First-principles data

m-zirconium(IV) oxide, pair made of a substitutional Cl impurity at the O site and a substitutional Si impurity at the Zr site, charge 0, spin 1/2, on the O site with 3 Zr at a mean 2.09 Å, about C1 symmetry, nucleus: Cl with 1 Si at 2.35 Å, 2 Zr at 2.54 Å and 1 O at 2.70 Å, part of the defect, 2.54 Å from the atom with the most spin by DD-PBE0 on HSE06 geometries (remark: this charge is never the stable one; the isotropic part lacks core polarization) → ³⁵Cl isotropic hyperfine coupling constant 0.47 MHz, anisotropic HFCC b for ³⁵Cl (A∥ = a_iso + 2b) 0.64 MHz